First-principles data

Crystal, Symmetry, System, Theory, Remark, "Δρ⊥/ρ0 (orbital, averaged over three axes, Bλ = 100 T·nm) [%]", "Δρ⊥/ρ0 (orbital, averaged over three axes, Bλ = 1000 T·nm) [%]", Three-axis-averaged longitudinal orbital magnetoresistance at Bλ = 100 T·nm [%], Three-axis-averaged longitudinal orbital magnetoresistance at Bλ = 1000 T·nm [%]
fcc K, -, r2SCAN structure, r2SCAN + Boltzmann transport with a constant mean free path, not checked against measurements, 0.00, 0.00, 0.00, 0.00
BaCuP, P63/mmc, r2SCAN structure, HSE06 + Boltzmann transport with a constant mean free path, "not checked against measurements; its Fermi surface is small, so slight doping could change this greatly", 6.9, 410, 0.16, 1.6
NaTl-type LiZn, -, r2SCAN structure, LAK + Boltzmann transport with a constant mean free path, not checked against measurements, 0.45, 17, 0.28, 8.8
MgAl₂, I4₁/amd, r2SCAN structure, LAK + Boltzmann transport with a constant mean free path, not checked against measurements, 7.5, 110, 4.4, 48
SrRu₂As₂, I4/mmm, r2SCAN structure, HSE06 + Boltzmann transport with a constant mean free path, not checked against measurements, 0.36, 15, 0.089, 2.5
CsCl-type YAu, -, r2SCAN structure, LAK + Boltzmann transport with a constant mean free path, not checked against measurements, 0.72, 20, 0.29, 5.6
YCuPb, P6₃mc, r2SCAN structure, LAK + Boltzmann transport with a constant mean free path, not checked against measurements, 1.2, 83, 0.20, 6.7
B2 ScCu, Pm-3m, r2SCAN structure, PBEsol + Boltzmann transport with a constant mean free path, not checked against measurements, 0.66, 18, 0.26, 5.1
SrRu₂Ge₂, I4/mmm, r2SCAN structure, HSE06 + Boltzmann transport with a constant mean free path, not checked against measurements, 1.0, 36, 0.11, 3.1
LuOs₃B₂, P6/mmm, r2SCAN structure, LAK + Boltzmann transport with a constant mean free path, not checked against measurements, 2.6, 48, 1.4, 19
LiGe, I4₁/amd, r2SCAN structure, LAK + Boltzmann transport with a constant mean free path, not checked against measurements, 3.4, 81, 1.8, 32
Sc5Rh2In4, Pbam, "r2SCAN structure, axes c < a < b", LAK + Boltzmann transport with a constant mean free path, not checked against measurements, 2.6, 48, 1.2, 17
Zr₅AlSb₃, P6₃/mcm, r2SCAN structure, LAK + Boltzmann transport with a constant mean free path, not checked against measurements, 5.9, 120, 3.1, 29
Zr₃Cu₄Si₄, Immm, "r2SCAN structure, axes a < b < c", LAK + Boltzmann transport with a constant mean free path, not checked against measurements, 1.6, 46, 0.87, 18
NbTe₄, P4/mcc, r2SCAN structure, LAK + Boltzmann transport with a constant mean free path, "not checked against measurements; without dispersion, so weakly bound layers or chains may lie too far apart", 1.4, 36, 0.81, 23
Mo₃B₂, P4/mbm, r2SCAN structure, PBEsol + Boltzmann transport with a constant mean free path, not checked against measurements, 1.8, 33, 0.73, 12
BaZn₂, C2/c, "r2SCAN structure, axes c < b < a", r2SCAN + Boltzmann transport with a constant mean free path, not checked against measurements; in the main functional it relaxed into a higher symmetry, 3.9, 84, 1.9, 26
Cu₂TiAl, Fm3̄m, r2SCAN structure, HSE06 + Boltzmann transport with a constant mean free path, not checked against measurements, 0.16, 9.4, 0.25, 14
Ni₃B, Pnma, "r2SCAN structure, axes c < a < b", PBEsol + Boltzmann transport with a constant mean free path, not checked against measurements, 2.0, 41, 1.1, 22
Ca₂AgSi₃, Fmmm, "r2SCAN structure, axes a < b < c", PBEsol + Boltzmann transport with a constant mean free path, not checked against measurements, 0.86, 34, 0.18, 3.0
tetragonal BaNi₂P₄, -, r2SCAN structure, LAK + Boltzmann transport with a constant mean free path, not checked against measurements, 2.5, 60, 1.0, 16
La₂C₂Cl, C2/c, "r2SCAN structure, axes b < c < a", LAK + Boltzmann transport with a constant mean free path, not checked against measurements, 1.2, 39, 1.4, 37
LiYCu₂P₂, P3̄m1, r2SCAN structure, HSE06 + Boltzmann transport with a constant mean free path, "not checked against measurements; its Fermi surface is small, so slight doping could change this greatly", 3.1, 170, 1.2, 30
LiAg₂Ge, Fm3̄m, r2SCAN structure, r2SCAN + spin-orbit coupling + Boltzmann transport with a constant mean free path, not checked against measurements, 0.44, 20, 0.40, 16
LaPd2Ga2, P4/nmm, r2SCAN structure, r2SCAN + spin-orbit coupling + Boltzmann transport with a constant mean free path, "not checked against measurements; a lower, magnetic state may exist", 3.4, 78, 1.2, 20
YNiIn, P6̄2m, r2SCAN structure, r2SCAN + spin-orbit coupling + Boltzmann transport with a constant mean free path, not checked against measurements, 2.2, 49, 1.1, 19
Pt₅P₂, C2/c, "r2SCAN structure, axes b < c < a", HSE06 + Boltzmann transport with a constant mean free path, not checked against measurements, 4.7, 98, 1.8, 33
SrPdIn, Pnma, "r2SCAN structure, axes b < a < c", HSE06 + Boltzmann transport with a constant mean free path, not checked against measurements, 3.2, 77, 1.6, 28
CaRhIn4, Pmma, "r2SCAN structure, axes b < c < a", HSE06 + Boltzmann transport with a constant mean free path, not checked against measurements, 1.3, 38, 0.49, 9.6
gamma-TiCu, -, r2SCAN structure, PBEsol + Boltzmann transport with a constant mean free path, not checked against measurements, 0.51, 19, 0.25, 9.0
Ca₂Pd₂Ge, Fdd2, "r2SCAN structure, axes c < a < b", PBEsol + Boltzmann transport with a constant mean free path, not checked against measurements, 3.5, 120, 1.5, 18
Pt5CdP, P4/mmm, r2SCAN structure, PBEsol + Boltzmann transport with a constant mean free path, not checked against measurements, 1.4, 33, 0.43, 13